DFT results

ScLa3Sr3Se8 in R-3m by WC -> DOS near EF (about ±0.4 eV) 0.373 states/eV per atom
Mg3La3AuIn2 in P31m by optB86b-vdW -> DOS near EF (about ±0.4 eV) 0.870 states/eV per atom
V2NbTa2N5 in P3m1 by DFT (LDA) -> DOS near EF (about ±0.4 eV) 0.173 states/eV per atom
W6Ta5Hf in C2/m, V(W)× defect (14-fold site), 24-atom simulation cell by DFT (r2SCAN) -> DOS near EF (about ±0.4 eV) 0.947 states/eV per atom
C11b PdTi2, As(Ti) defect, on 1 of 18 sublattice sites by SG4 -> DOS near EF (about ±0.4 eV) 0.830 states/eV per atom
CuSbF6 in R-3 by DFT (PBEsol) (remark: doubtful: it relaxed to a cell whose proportions differ from the given one's by over 8%) -> DOS near EF (about ±0.4 eV) 0.321 states/eV per atom, spin polarization near the Fermi level -31.05 %, maximum atom-resolved spin moment 0.161 μ_B
AuPtTi6 in Pm-3, V(Au)× defect, 32-atom simulation cell by HISS -> DOS near EF (about ±0.4 eV) 0.625 states/eV per atom
PdCa3Ba in Pm-3m, B(i)× defect, 40-atom simulation cell by DFT (r2SCAN) -> DOS near EF (about ±0.4 eV) 0.841 states/eV per atom
Sn2AlY in P4/mmm, Y(Sn)× defect, 32-atom simulation cell by OFR2 -> DOS near EF (about ±0.4 eV) 0.500 states/eV per atom
Ga4NAs3 in Amm2, V(Ga)× defect (next to 2 N), 32-atom simulation cell by hybrid DFT (HSE06) -> DOS near EF (about ±0.4 eV) 0.234 states/eV per atom
AgSrO2 in P4/mmm by BEEF-vdW -> DOS near EF (about ±0.4 eV) 0.189 states/eV per atom
Mg2Ge2Se3Te3 in Cm by WC -> DOS near EF (about ±0.4 eV) 0.185 states/eV per atom
SnPd6Ba2Sb in C2/m, V(Ba)× defect, 30-atom simulation cell by DFT (PBEsol) -> DOS near EF (about ±0.4 eV) 0.447 states/eV per atom
PtIn2 in Fm-3m by DFT (r2SCAN) -> DOS near EF (about ±0.4 eV) 0.330 states/eV per atom
Al2In2Ti3Hf in I4mm by DFT (PBEsol) -> DOS near EF (about ±0.4 eV) 0.780 states/eV per atom, modulus of rigidity (Hill average) 61.45 GPa, Young's modulus (Voigt–Reuss–Hill average) 156.2 GPa, frequency of the highest optical mode at Γ in the computed cell 324.7 cm^-1, mixing energy relative to Ti2InAl and Hf2InAl in the P4/mmm structure 4.812 meV/atom, Poisson's ratio (Hill) 0.271
FeSb2O6 in P4_2/mnm, V(Fe)× defect, 36-atom simulation cell by DFT (r2SCAN) -> DOS near EF (about ±0.4 eV) 0.119 states/eV per atom, spin polarization near the Fermi level -96.47 %, net spin magnetic moment per cell 14.01 μ_B, maximum atom-resolved spin moment 3.979 μ_B
PdSr2Ba in Cmcm, Ca(Sr) defect, on 1 of 12 sublattice sites by hybrid DFT (HSE06) -> DOS near EF (about ±0.4 eV) 0.640 states/eV per atom
Co2AlSi2 in P-3m1, Sn substituting for Si, 1 in 18 by DFT (PBEsol) -> DOS near EF (about ±0.4 eV) 0.342 states/eV per atom
Ga3CuPd4Y2 in P-4m2, Ga(Cu)× defect, 40-atom simulation cell by DFT (r2SCAN) -> DOS near EF (about ±0.4 eV) 0.511 states/eV per atom
AgAu in P-3m1, V(Au)× defect, 36-atom simulation cell by r2SCAN+D4 (remark: doubtful) -> DOS near EF (about ±0.4 eV) 0.310 states/eV per atom
AlZn4Au3Sr2 in C222, Ga(Zn) defect (site 2 of 3), on 1 of 12 sublattice sites by N12 -> DOS near EF (about ±0.4 eV) 0.437 states/eV per atom
Sc8Te in P-62m, B(i)× defect, 27-atom simulation cell by hybrid DFT (HSE06) -> DOS near EF (about ±0.4 eV) 0.709 states/eV per atom
SnSi3CGe3 in R3m, Ga substituting for Sn, 1 in 4 by DFT (PBEsol) -> DOS near EF (about ±0.4 eV) 0.112 states/eV per atom
Al4Cu5Ni in P3m1, Sn(Al) defect (site 1 of 4), 8.33% Sn doping by hybrid DFT (HSE06) (remark: doubtful: the cells may be in different spin or electronic states, so their differences needn't come from the stated change) -> DOS near EF (about ±0.4 eV) 0.262 states/eV per atom
NiCoRuV in Pmmm, Ag(Ru) defect, 25% Ag doping by SCAN (remark: doubtful) -> DOS near EF (about ±0.4 eV) 0.584 states/eV per atom, spin polarization near the Fermi level -37.49 %, net spin magnetic moment per cell 4.082 μ_B, maximum atom-resolved spin moment 1.667 μ_B
GdAuCu4 in F-43m by DFT (r2SCAN) -> DOS near EF (about ±0.4 eV) 0.451 states/eV per atom, spin polarization near the Fermi level -7.71 %, maximum atom-resolved spin moment 6.832 μ_B
Pd2AuSnSb in P3m1 by optB88-vdW -> DOS near EF (about ±0.4 eV) 0.408 states/eV per atom
AlPt4Mg2Si3 in P-4m2, Pt(Mg)× defect, 40-atom simulation cell by DFT (LDA) -> DOS near EF (about ±0.4 eV) 0.388 states/eV per atom
Zr3Pd5 in P4/mmm, neutral Zr-on-Pd antisite (site 2 of 3), 32-atom cell by DFT (LDA) -> DOS near EF (about ±0.4 eV) 0.733 states/eV per atom
InPd8 in I4/mmm by AM05 -> DOS near EF (about ±0.4 eV) 1.159 states/eV per atom
AlTi4SiN2 in P-6m2 by MVS -> DOS near EF (about ±0.4 eV) 0.424 states/eV per atom
AlFeMnNb in F-43m by r2SCAN+rVV10 -> DOS near EF (about ±0.4 eV) 0.547 states/eV per atom, spin polarization near the Fermi level -17.34 %, maximum atom-resolved spin moment 3.467 μ_B